First-principles data

Task: estimate the r²SCAN result for Pd13Zn2 (P-1).
Answer: ⟨V_Bader⟩(Pd) 15.3 Å3 and ⟨V_Bader⟩(Zn) 11.2 Å3